Simulation summary

crystal  space group  system  functional  remark  γ_surf [J m⁻²]
intermetallic TiAu₄  I4/m  (110)-oriented surface, 9.1 Å slab  PBE  doubtful: it includes the strain energy of another functional's geometry  1.26